Calculated properties

## orthorhombic Na2TlPO4 (space group #44)
G0W0+BSE results
binding energy of the lowest Q = 0 exciton: 0.658 eV
lowest dipole-allowed exciton energy: 4.821 eV
n at 589 nm including e–h interaction: 1.904